DFT results

Task: estimate the transition-state theory on HSE06-D3(BJ)//r2SCAN+rVV10 result for the reaction O-H* + SiHCl3 → O-SiHCl2* + HCl on amorphous Si2N2O with 1.7 NH2, 3.4 OH and 3.4 NH per nm² (1.18 nm² cell, gas at 10 Pa) (remark: r2SCAN+rVV10 missed its lab check on sticking probabilities; its edge-sharing tetrahedra may be unusually reactive; one patch of a glass that a learned potential made; the slab has a lower form).
Answer: log10 of the reaction probability per collision (250 °C) -2.5